First-principles data

DFT (PBEsol) run on V5Se4 in I4/m, (001) in-plane biaxial strain of +2.25% finished: E(ε) − E(0) = 11.82 meV per atom, average in-plane stress (σxx + σyy)/2 (tensile > 0) = 5.497 GPa
DFT (PBEsol) run on Cu2SnSiF12 in P-1 finished: volume = 12.1 Å^3/atom